Relaxed structures from a DFT study of interstitial C near the interface of amorphous HfO2 on amorphous InGaZn4O7

They can include metastable forms and reference structures, such as a clean host or a free molecule. Learned potentials proposed many of the starting structures, and made any amorphous part.

A periodic cell (CGa11Hf40In11O157Zn44, charge +3, net moment 1 μB), relaxed in r2SCAN:
264
Lattice="11 0 0 0 11 0 0 0 26.5684" pbc="T T T"
O 4.333 8.764 0.116
O 2.901 6.637 0.643
O 10.941 7.216 0.581
In 1.439 2.668 0.776
O 6.758 8.951 0.918
O 9.785 9.572 0.965
Zn 7.336 7.119 1.144
Zn 0.165 10.912 1.144
O 5.464 0.142 1.309
O 6.148 5.562 1.348
Zn 5.999 2.008 1.392
O 1.346 4.61 1.443
Zn 3.542 0.387 1.548
Zn 2.878 8.501 1.466
In 7.971 10.551 1.512
Zn 4.372 6.065 1.824
O 7.842 1.554 1.992
O 10.83 1.754 1.96
O 1.843 10.044 2.128
Zn 10.17 7.992 2.222
O 2.626 1.924 2.345
Zn 5.524 9.319 2.467
Ga 9.216 2.498 2.647
O 8.87 4.268 2.593
Zn 6.893 4.471 2.755
O 8.419 7.314 2.83
O 4.308 7.856 2.829
O 5.544 3.143 2.858
Zn 1.525 5.276 3.209
O 4.112 10.697 3.517
Zn 0.765 2.167 3.643
O 3.552 5.404 3.556
O 7.094 10.075 3.564
In 3.707 3.169 3.709
O 0.106 6.52 3.653
Ga 2.361 10.469 3.941
O 10.363 9.205 3.962
In 9.032 5.726 4.14
Zn 5.747 0.313 4.357
O 9.727 1.956 4.411
O 1.708 3.645 4.378
Ga 3.999 6.967 4.447
Zn 8.176 8.697 4.404
Zn 10.02 0.026 4.648
O 7.131 4.821 4.701
O 1.1 0.605 4.798
Ga 0.317 7.878 4.846
O 2.314 7.939 4.791
O 4.873 2 5.127
Zn 6.259 3.299 5.431
C 2.594 9.117 5.416
O 8.285 7.241 5.696
O 5.244 7.321 5.689
O 9.988 4.927 5.88
Zn 0.957 4.588 5.963
Zn 9.458 3.048 6.074
O 8.879 10.411 6.09
Zn 6.607 5.996 6.215
O 6.007 10.759 6.334
O 3.09 9.072 6.538
Ga 1.166 1.228 6.561
O 2.194 5.851 6.599
O 0.061 7.896 6.627
Zn 5.886 8.852 6.62
O 7.687 2.386 6.749
Zn 4.614 1.151 6.819
Ga 7.66 0.491 6.941
O 0.413 2.862 6.896
O 5.336 4.436 6.912
O 2.799 0.754 7.264
In 9.446 6.536 7.364
Zn 10.118 9.524 7.352
Zn 3.679 5.135 7.55
O 0.135 0.185 7.691
Zn 1.818 7.337 7.798
O 7.624 5.468 7.986
In 6.553 3.557 8.43
O 6.405 8.273 8.367
O 5.152 1.929 8.52
Ga 2.538 10.443 8.586
O 7.66 0.211 8.745
Zn 0.647 3.842 8.68
O 10.749 5.575 8.727
O 9.402 8.365 8.78
O 3.525 6.812 8.919
O 1.501 8.975 8.852
O 2.591 4.05 8.985
Zn 3.332 2.323 9.325
Ga 0.18 0.934 9.393
Zn 4.641 8.31 9.403
O 4.151 10.189 9.543
Zn 5.727 0.468 9.639
In 6.724 6.383 9.639
O 2.001 0.802 9.833
O 10.627 2.594 9.791
In 7.72 9.299 9.848
O 5.354 4.81 10.061
In 10.945 8.927 10.333
Zn 8.268 1.297 10.436
O 7.368 3.058 10.401
O 10.098 10.865 10.379
In 3.315 5.454 10.515
Ga 10.314 5.878 10.469
O 6.054 7.96 10.847
O 8.452 6.088 10.864
O 4.103 2.016 11.108
O 0.561 7.088 11.065
O 6.899 10.939 11.105
Zn 5.607 3.29 11.417
O 8.974 8.86 11.546
Zn 8.438 4.22 11.606
In 3.334 10.952 11.576
O 10.433 4.515 11.72
Zn 10.788 2.593 11.764
O 1.583 9.77 11.912
O 2.284 4.561 12.122
O 3.716 6.856 12.158
Zn 2.064 7.921 12.175
O 9.091 1.574 12.294
Zn 9.453 10.619 12.289
Zn 2.753 2.641 12.44
Zn 8.307 7.343 12.522
Ga 5.176 7.932 12.564
O 4.727 9.721 12.588
O 1.016 1.786 12.996
Zn 6.378 10.777 12.963
Zn 0.57 5.428 13.076
O 5.135 4.002 13.185
O 6.565 7.043 13.422
O 3.707 0.921 13.503
O 8.166 4.086 13.533
Zn 3.478 5.114 13.655
Zn 1.056 10.86 13.714
O 6.526 1.612 13.769
O 9.564 6.62 13.831
O 1.361 7.123 13.794
Ga 8.262 2.252 13.852
Zn 6.475 5.097 13.954
O 10.217 9.986 13.963
Zn 10.69 8.105 14.32
O 7.153 9.613 14.344
O 2.951 3.196 14.421
O 10.931 4.227 14.621
Zn 4.11 10.269 14.637
Hf 4.803 2.24 14.7
O 4.536 8.215 14.748
O 2.205 9.767 14.888
Hf 1.134 2.668 15.001
O 9.3 1.508 15.178
Hf 9.261 5.216 15.269
Hf 2.592 7.748 15.379
Hf 8.729 10.309 15.423
O 3.078 5.781 15.467
Hf 6.539 7.849 15.54
O 7.263 5.893 15.599
O 0.943 0.859 15.696
O 4.761 0.691 16.042
O 5.093 3.78 16.055
O 0.593 8.115 16.129
O 8.574 8.333 16.092
O 8.164 3.729 16.189
O 7.514 0.463 16.558
O 1.846 3.321 16.824
O 10.166 10.116 16.923
Hf 1.335 10.243 16.902
O 5.374 6.555 17.012
Hf 3.382 4.672 17.148
O 9.823 5.921 17.055
O 5.921 9.082 17.053
Hf 8.706 2.073 17.184
O 2.921 8.753 17.151
Hf 6.586 4.713 17.347
Hf 10.195 7.87 17.561
Hf 5.82 0.061 17.682
O 1.998 0.637 18.145
O 10.223 3.354 18.105
O 10.186 0.902 18.221
Hf 4.473 7.92 18.182
O 7.255 2.873 18.328
O 2.96 6.247 18.384
Hf 0.992 2.277 18.494
O 4.895 4.301 18.509
O 7.697 5.837 18.727
O 0.535 9.167 18.671
O 8.785 8.567 18.897
O 7.452 0.251 19.022
O 4.681 9.887 18.98
O 5.121 1.508 19.235
O 2.312 3.806 19.226
Hf 9.567 5.048 19.173
O 0.147 6.58 19.157
Hf 9.267 10.515 19.566
O 5.563 7.341 19.834
Hf 4.199 3.273 20.101
Hf 1.787 5.661 20.103
Hf 7.624 7.549 20.203
Hf 7.19 1.991 20.314
O 8.622 3.638 20.398
O 0.601 1.992 20.482
Hf 1.145 8.916 20.507
Hf 4.392 0.004 20.586
O 2.659 7.533 20.735
O 2.425 10.41 20.698
O 8.987 1.141 20.758
O 10.917 4.632 20.783
O 8.958 6.332 20.934
O 10.794 10.362 21.016
O 5.905 3.448 21.12
O 3.369 1.736 21.173
O 8.294 9.456 21.205
O 3.511 4.958 21.277
O 6.179 0.523 21.488
Hf 9.989 2.746 21.557
Hf 4.671 7.313 21.7
O 4.796 9.386 21.803
Hf 1.618 0.884 21.895
O 10.937 7.923 22.043
O 6.742 7.829 22.107
O 1.355 5.863 22.387
Hf 10.166 5.889 22.48
Hf 6.706 9.884 22.557
O 7.862 2.54 22.661
O 5.653 5.857 22.789
O 1.633 3.058 22.852
Hf 9.955 9.864 22.872
O 10.843 1.133 23.017
Hf 6.494 4.046 22.995
O 1.394 9.72 22.978
O 10.261 3.933 23.246
Hf 2.823 4.532 23.185
O 3.563 7.499 23.396
O 8.288 10.908 23.405
O 8.241 5.476 23.476
Hf 1.519 7.671 23.463
O 4.556 3.46 23.647
O 2.614 0.85 23.74
O 8.816 8.303 23.79
Hf 7.098 7.076 24.133
O 6.068 8.918 24.414
O 5.659 0.744 24.451
Hf 0.367 2.558 24.514
O 10.934 6.784 24.533
Hf 7.764 1.456 24.575
O 2.443 5.777 24.819
O 10.696 9.794 24.814
Hf 1.757 10.486 24.944
Hf 4.039 1.93 24.955
O 7.09 3.538 24.986
Zn 9.029 4.198 24.969
O 9.474 2.158 25.189
O 2.071 8.513 25.299
O 2.266 3.03 25.418
O 5.577 6.232 25.358
Hf 3.891 7.279 25.449
Hf 9.814 8.178 25.685
O 10.896 4.207 25.79
O 8.191 7.013 25.937
O 3.507 0.162 26.048
Hf 5.637 10.224 25.994
O 7.516 0.125 26.089
O 0.826 0.915 26.105
Zn 5.872 4.48 26.248
Hf 1.048 5.761 26.372
O 4.911 2.807 26.543

A periodic cell (CGa11Hf40In11O157Zn44, charge +4), relaxed in r2SCAN:
264
Lattice="11 0 0 0 11 0 0 0 26.5684" pbc="T T T"
O 4.334 8.774 0.118
O 2.909 6.639 0.643
O 10.943 7.224 0.582
In 1.419 2.674 0.797
O 6.736 8.956 0.938
O 9.773 9.577 0.966
Zn 0.157 10.914 1.146
Zn 7.332 7.127 1.155
O 5.455 0.14 1.317
O 6.151 5.564 1.345
Zn 5.994 2 1.402
Zn 3.523 0.384 1.538
O 1.345 4.62 1.453
Zn 2.877 8.495 1.465
In 7.967 10.553 1.526
Zn 4.37 6.061 1.83
O 7.825 1.556 2.012
O 10.816 1.753 1.97
O 1.851 10.049 2.121
Zn 10.166 7.992 2.223
O 2.624 1.92 2.351
Zn 5.498 9.338 2.481
O 8.857 4.27 2.6
Ga 9.205 2.5 2.663
O 5.515 3.169 2.822
Zn 6.886 4.474 2.762
O 8.41 7.32 2.831
O 4.31 7.851 2.831
Zn 1.518 5.282 3.219
O 4.122 10.682 3.52
O 3.548 5.405 3.562
O 7.089 10.075 3.565
Zn 0.752 2.169 3.655
In 3.695 3.174 3.717
O 0.095 6.522 3.655
Ga 2.361 10.471 3.938
O 10.361 9.206 3.959
In 9.026 5.729 4.146
Zn 5.752 0.311 4.37
O 9.722 1.956 4.421
O 1.7 3.647 4.382
Zn 8.173 8.704 4.418
Ga 4 6.965 4.453
Zn 10.021 0.024 4.652
O 7.116 4.825 4.7
O 1.101 0.602 4.795
Ga 0.312 7.88 4.847
O 2.312 7.94 4.792
O 4.885 2.007 5.113
C 2.596 9.117 5.414
Zn 6.267 3.303 5.456
O 8.28 7.236 5.697
O 5.241 7.323 5.696
O 9.981 4.926 5.884
Zn 0.95 4.589 5.971
Zn 9.458 3.047 6.088
O 8.87 10.402 6.085
Zn 6.604 6.001 6.225
O 6 10.765 6.341
O 3.094 9.076 6.534
Ga 1.165 1.229 6.56
O 2.193 5.85 6.596
O 0.059 7.891 6.627
Zn 5.873 8.857 6.63
Zn 4.613 1.169 6.817
O 7.683 2.385 6.756
Ga 7.661 0.489 6.941
O 0.411 2.861 6.898
O 5.333 4.434 6.919
O 2.801 0.754 7.253
In 9.442 6.533 7.371
Zn 10.117 9.522 7.351
Zn 3.674 5.13 7.553
O 0.133 0.182 7.683
Zn 1.81 7.332 7.801
O 7.617 5.47 7.991
In 6.55 3.559 8.445
O 6.402 8.27 8.371
O 5.143 1.931 8.53
Ga 2.537 10.441 8.572
O 7.66 0.208 8.743
Zn 0.64 3.836 8.688
O 10.749 5.571 8.729
O 9.401 8.359 8.774
O 1.501 8.973 8.844
O 3.519 6.806 8.915
O 2.588 4.044 8.983
Zn 3.328 2.32 9.334
Ga 0.176 0.927 9.388
Zn 4.635 8.303 9.401
O 4.148 10.184 9.539
Zn 5.733 0.453 9.619
In 6.724 6.381 9.653
O 2.001 0.799 9.823
O 10.615 2.584 9.787
In 7.722 9.293 9.845
O 5.353 4.804 10.068
In 10.946 8.918 10.327
Zn 8.265 1.293 10.44
O 7.364 3.051 10.409
O 10.098 10.854 10.372
In 3.313 5.451 10.512
Ga 10.313 5.873 10.472
O 8.451 6.083 10.871
O 6.04 7.963 10.851
O 4.09 2.008 11.131
O 0.565 7.082 11.059
O 6.891 10.932 11.097
Zn 5.61 3.282 11.425
O 8.969 8.848 11.537
Zn 8.439 4.215 11.613
In 3.329 10.938 11.553
O 10.435 4.506 11.717
Zn 10.774 2.58 11.76
O 1.591 9.758 11.904
O 2.29 4.548 12.117
O 3.721 6.847 12.159
Zn 2.064 7.909 12.175
O 9.084 1.557 12.299
Zn 9.456 10.605 12.28
Zn 2.74 2.632 12.439
Zn 8.315 7.342 12.538
Ga 5.178 7.923 12.571
O 4.738 9.729 12.599
O 1.012 1.779 12.981
Zn 6.421 10.762 12.962
Zn 0.563 5.407 13.082
O 5.138 3.987 13.192
O 6.563 7.029 13.424
O 3.663 0.878 13.521
O 8.172 4.072 13.536
Zn 3.486 5.105 13.641
Zn 1.06 10.846 13.705
O 6.524 1.602 13.771
O 9.569 6.608 13.84
O 1.379 7.089 13.785
Ga 8.267 2.241 13.866
O 10.229 9.955 13.934
Zn 6.485 5.083 13.95
Zn 10.719 8.084 14.314
O 7.176 9.589 14.325
O 2.956 3.164 14.401
O 10.933 4.214 14.627
Zn 4.103 10.232 14.6
Hf 4.812 2.233 14.712
O 4.531 8.225 14.738
O 2.201 9.716 14.866
Hf 1.129 2.648 15.001
O 9.321 1.499 15.183
Hf 9.266 5.204 15.284
Hf 2.585 7.704 15.397
Hf 8.761 10.296 15.416
O 3.1 5.745 15.457
Hf 6.549 7.835 15.54
O 0.963 0.821 15.649
O 7.26 5.872 15.597
O 4.768 0.654 16.014
O 5.09 3.745 16.069
O 0.628 8.007 16.132
O 8.533 8.303 16.098
O 8.168 3.716 16.193
O 7.533 0.45 16.55
O 1.845 3.288 16.816
O 10.217 10.009 16.799
Hf 1.327 10.23 16.892
O 5.377 6.558 17.004
O 5.918 9.081 17.045
O 9.803 5.939 17.066
Hf 8.716 2.057 17.203
Hf 3.374 4.645 17.155
O 2.92 8.754 17.154
Hf 6.593 4.713 17.35
Hf 10.164 7.91 17.526
Hf 5.836 0.052 17.669
O 1.96 0.643 18.128
O 10.234 3.433 18.08
Hf 4.478 7.925 18.175
O 10.171 0.984 18.291
O 7.254 2.876 18.326
O 2.956 6.244 18.359
Hf 0.947 2.274 18.511
O 4.895 4.302 18.511
O 7.694 5.847 18.733
O 0.483 9.217 18.673
O 8.78 8.607 18.902
O 7.471 0.271 19.014
O 4.694 9.891 18.975
O 5.118 1.512 19.227
O 2.31 3.814 19.215
Hf 9.575 5.081 19.167
O 0.155 6.619 19.174
Hf 9.306 10.553 19.557
O 5.574 7.358 19.83
Hf 4.19 3.273 20.097
Hf 1.794 5.678 20.08
Hf 7.631 7.576 20.202
Hf 7.187 1.999 20.294
O 8.628 3.636 20.384
O 0.605 2.014 20.51
Hf 1.135 8.909 20.486
Hf 4.389 0.009 20.575
O 2.675 7.549 20.702
O 2.422 10.404 20.681
O 8.973 1.144 20.803
O 10.915 4.65 20.789
O 8.949 6.346 20.947
O 10.818 10.386 21.028
O 5.903 3.442 21.122
O 3.361 1.734 21.172
O 8.316 9.479 21.228
O 3.519 4.974 21.263
O 6.179 0.535 21.477
Hf 9.986 2.76 21.571
Hf 4.671 7.338 21.686
O 4.79 9.402 21.809
Hf 1.613 0.868 21.889
O 10.938 7.946 22.046
O 6.742 7.855 22.106
O 1.361 5.893 22.379
Hf 10.18 5.905 22.472
Hf 6.707 9.909 22.555
O 7.881 2.56 22.684
O 5.674 5.874 22.77
O 1.654 3.094 22.883
Hf 9.948 9.878 22.864
O 10.85 1.147 23.03
Hf 6.488 4.06 22.982
O 1.413 9.736 22.984
Hf 2.836 4.577 23.17
O 10.274 3.946 23.252
O 3.561 7.481 23.388
O 8.286 10.916 23.429
O 8.251 5.483 23.494
Hf 1.517 7.691 23.467
O 2.602 0.872 23.746
O 4.563 3.486 23.654
O 8.818 8.307 23.793
Hf 7.102 7.093 24.127
O 5.658 0.748 24.433
O 6.06 8.927 24.419
Hf 0.396 2.566 24.52
O 10.939 6.793 24.536
Hf 7.762 1.465 24.589
O 2.447 5.781 24.827
O 10.702 9.795 24.81
Hf 4.033 1.944 24.934
Zn 9.042 4.193 24.946
Hf 1.756 10.494 24.947
O 7.094 3.552 24.985
O 9.476 2.179 25.193
O 2.084 8.524 25.301
O 5.58 6.233 25.35
Hf 3.894 7.283 25.446
O 2.284 3.019 25.462
Hf 9.819 8.186 25.683
O 10.91 4.207 25.792
O 3.52 0.173 26.042
O 8.172 7.054 25.951
Hf 5.623 10.237 25.977
O 7.497 0.14 26.109
O 0.822 0.916 26.113
Zn 5.886 4.492 26.245
Hf 1.052 5.766 26.378
O 4.968 2.793 26.523

A periodic cell (CGa11Hf40In11O157Zn44, charge +4), relaxed in r2SCAN:
264
Lattice="11 0 0 0 11 0 0 0 26.5684" pbc="T T T"
O 4.415 8.656 0.06
O 2.948 6.534 0.588
O 10.968 7.194 0.58
In 1.341 2.687 0.768
O 6.782 8.982 0.865
O 9.694 9.545 0.931
Zn 0.049 10.919 0.993
Zn 7.34 7.126 1.112
O 1.837 10.076 1.118
Zn 2.787 8.445 1.227
O 6.143 5.582 1.318
O 5.168 0.013 1.443
Zn 5.886 1.838 1.398
O 1.301 4.622 1.466
In 7.954 10.542 1.576
Zn 4.353 6.018 1.831
Zn 3.273 0.202 1.867
O 10.716 1.7 1.953
Zn 10.17 7.988 2.203
O 7.679 1.465 2.293
O 2.504 1.937 2.364
Zn 5.488 9.206 2.359
O 5.354 3.225 2.612
O 8.802 4.215 2.603
Ga 9.146 2.443 2.722
Zn 6.828 4.412 2.727
O 8.411 7.304 2.805
O 4.168 7.894 2.754
Zn 1.484 5.269 3.227
Zn 0.79 2.067 3.594
O 3.512 5.432 3.581
O 6.969 9.962 3.554
In 3.645 3.187 3.685
O 0.101 6.546 3.68
O 3.863 10.797 3.807
O 10.35 9.22 3.922
In 8.995 5.714 4.113
Zn 5.71 0.274 4.297
O 1.651 3.614 4.393
Ga 3.987 7.03 4.386
Zn 8.109 8.652 4.392
O 9.726 1.95 4.469
Zn 9.985 0.006 4.649
O 7.06 4.83 4.66
Ga 0.302 7.926 4.848
O 1.007 0.606 4.93
O 2.338 7.969 4.964
O 4.892 2.051 5.07
Ga 2.629 10.736 5.072
Zn 6.245 3.341 5.483
O 5.282 7.381 5.577
O 8.242 7.222 5.686
C 2.646 8.946 5.812
Zn 0.904 4.608 5.936
O 9.93 4.942 5.872
Zn 9.399 3.078 6.084
O 8.816 10.397 6.075
Zn 6.574 6.021 6.198
O 5.95 10.792 6.32
O 0 7.933 6.622
Zn 5.884 8.868 6.616
Ga 1.002 1.327 6.652
O 2.089 5.828 6.702
Zn 4.636 1.268 6.808
O 7.638 2.403 6.773
Ga 7.621 0.497 6.929
O 2.765 0.55 6.932
O 5.309 4.48 6.944
O 3.191 8.72 6.897
O 0.352 2.959 6.986
In 9.413 6.558 7.358
Zn 10.059 9.543 7.366
Zn 3.639 5.178 7.574
O 0.021 0.234 7.725
O 7.618 5.478 7.996
Zn 1.64 7.219 7.985
O 6.367 8.265 8.36
O 5.088 1.955 8.524
In 6.531 3.589 8.464
Ga 2.549 10.364 8.521
O 7.614 0.215 8.734
Zn 0.65 3.931 8.745
O 10.804 5.705 8.744
O 9.349 8.386 8.792
O 1.399 8.994 8.855
O 2.591 4.08 9.029
O 3.462 6.803 8.991
Ga 0.182 0.973 9.424
Zn 3.328 2.383 9.396
Zn 4.615 8.283 9.403
O 4.139 10.18 9.518
Zn 5.715 0.466 9.599
O 2.041 0.835 9.618
In 6.731 6.395 9.659
O 10.665 2.64 9.829
In 7.669 9.305 9.86
O 5.371 4.807 10.086
O 7.372 3.06 10.408
In 10.889 8.966 10.355
O 10.091 10.921 10.411
Zn 8.256 1.296 10.458
Ga 10.306 5.935 10.498
In 3.34 5.45 10.572
O 8.449 6.109 10.885
O 6.035 7.974 10.852
O 4.101 2.002 11.144
O 0.538 7.15 11.1
O 6.862 10.964 11.096
Zn 5.638 3.279 11.455
O 8.94 8.893 11.548
Zn 8.444 4.237 11.626
In 3.377 10.945 11.56
O 10.441 4.556 11.725
Zn 10.774 2.627 11.798
O 1.618 9.817 11.884
O 2.294 4.55 12.152
O 3.719 6.87 12.181
Zn 2.069 7.956 12.18
O 9.078 1.599 12.315
Zn 9.44 10.648 12.307
Zn 2.76 2.633 12.478
Zn 8.321 7.377 12.568
Ga 5.181 7.932 12.595
O 4.753 9.733 12.603
O 1.019 1.801 12.988
Zn 6.419 10.78 12.974
Zn 0.571 5.44 13.102
O 5.141 3.998 13.197
O 6.569 7.027 13.43
O 3.686 0.897 13.522
O 8.179 4.098 13.547
Zn 3.494 5.113 13.665
Zn 1.077 10.87 13.71
O 6.535 1.621 13.777
O 1.395 7.121 13.789
Ga 8.274 2.272 13.894
O 9.578 6.639 13.863
O 10.245 9.973 13.922
Zn 6.49 5.086 13.976
Zn 10.741 8.109 14.333
O 7.194 9.587 14.304
O 2.967 3.174 14.435
O 10.937 4.242 14.632
Zn 4.107 10.247 14.627
Hf 4.822 2.236 14.729
O 4.542 8.229 14.743
O 2.204 9.725 14.873
Hf 1.132 2.672 15.013
O 9.344 1.519 15.191
Hf 9.283 5.233 15.317
Hf 2.595 7.716 15.413
Hf 8.766 10.316 15.403
O 3.11 5.758 15.464
Hf 6.548 7.841 15.546
O 0.985 0.843 15.648
O 7.278 5.884 15.613
O 4.773 0.666 16.031
O 5.117 3.763 16.066
O 8.526 8.322 16.109
O 8.197 3.732 16.209
O 0.647 8 16.153
O 7.531 0.475 16.522
O 10.236 10.019 16.736
O 1.84 3.311 16.824
Hf 1.334 10.256 16.889
O 5.394 6.568 17.012
O 5.92 9.096 17.034
Hf 3.394 4.641 17.15
O 9.835 5.972 17.1
Hf 8.73 2.057 17.219
O 2.923 8.773 17.175
Hf 6.614 4.727 17.374
Hf 10.148 7.965 17.509
Hf 5.857 0.062 17.672
O 1.985 0.662 18.123
O 10.246 3.459 18.096
Hf 4.488 7.932 18.181
O 10.197 1.002 18.289
O 7.264 2.89 18.331
O 2.976 6.24 18.335
Hf 0.956 2.283 18.514
O 4.908 4.294 18.515
O 7.716 5.858 18.749
O 0.41 9.314 18.669
O 8.78 8.647 18.916
O 7.529 0.304 18.979
O 4.725 9.888 18.975
O 5.119 1.504 19.214
O 2.335 3.806 19.217
Hf 9.601 5.11 19.182
O 0.218 6.729 19.241
Hf 9.362 10.572 19.575
O 5.63 7.395 19.818
Hf 4.2 3.242 20.091
Hf 1.842 5.679 20.074
Hf 7.668 7.622 20.236
Hf 7.217 2.008 20.282
O 8.652 3.655 20.39
Hf 1.122 8.834 20.427
O 0.644 1.996 20.511
O 2.744 7.565 20.64
Hf 4.39 10.991 20.571
O 2.431 10.333 20.663
O 9.006 1.161 20.799
O 10.956 4.659 20.764
O 8.985 6.374 20.96
O 5.921 3.429 21.1
O 10.886 10.372 21.056
O 3.368 1.688 21.207
O 3.573 4.992 21.216
O 8.37 9.533 21.276
O 6.21 0.531 21.422
Hf 10.037 2.764 21.561
Hf 4.711 7.378 21.655
Hf 1.6 0.775 21.878
O 4.783 9.433 21.857
O 6.766 7.938 22.118
O 10.979 7.974 22.056
O 1.41 5.928 22.328
Hf 10.237 5.917 22.47
Hf 6.694 9.993 22.621
O 7.895 2.546 22.68
O 5.776 5.894 22.661
O 1.697 3.173 22.86
Hf 6.525 4.065 22.944
Hf 9.974 9.877 22.886
O 10.82 1.167 22.96
Hf 2.904 4.622 23.128
O 1.499 9.751 23.077
O 10.329 3.954 23.228
O 3.602 7.39 23.353
O 8.306 5.461 23.487
Hf 1.565 7.711 23.468
O 8.324 10.885 23.545
O 4.619 3.491 23.598
O 2.364 0.983 23.83
O 8.886 8.261 23.776
Hf 7.15 7.094 24.094
O 5.739 0.662 24.245
O 6.111 8.911 24.447
Hf 0.532 2.489 24.467
O 10.982 6.75 24.517
Hf 7.753 1.481 24.616
Hf 4.054 1.905 24.835
O 2.475 5.726 24.799
Zn 9.121 4.138 24.873
O 10.73 9.765 24.851
O 7.159 3.562 24.968
O 9.52 2.184 25.132
Hf 1.814 10.449 25.115
O 5.637 6.133 25.257
O 2.131 8.414 25.3
Hf 3.954 7.186 25.403
O 2.408 2.994 25.51
Hf 9.848 8.139 25.676
O 3.686 0.084 25.781
O 0.012 4.126 25.769
O 8.193 7.024 25.926
O 0.778 0.999 26.035
Hf 5.593 10.218 25.978
Zn 5.93 4.445 26.25
O 7.323 0.384 26.284
Hf 1.087 5.741 26.35
O 5.118 2.678 26.381
